Computed values

* reaction Ti(CH3NCH2)(N(CH3)2)3* → Ti(N(CH3)2)3* + CH3NCH2* on Si-terminated C49-TiSi2(021) (axes a < c < b): harmonic transition-state theory on r2SCAN+rVV10//rev-vdW-DF2 (remark: the same calculation in rev-vdW-DF2 missed its lab check on barriers; the saddle has no imaginary mode on a rigid slab; the barrier may be too low, as DFT didn't follow the whole path) log10 k_fwd (s⁻¹) at 200 °C -1.7, log10 k_fwd (s⁻¹) at 300 °C 0.8, log10 k_fwd (s⁻¹) at 400 °C 2.6, log10 of the reverse rate coefficient in s⁻¹ per surface site at 300 °C, for unit coverages of the reacting species -0.9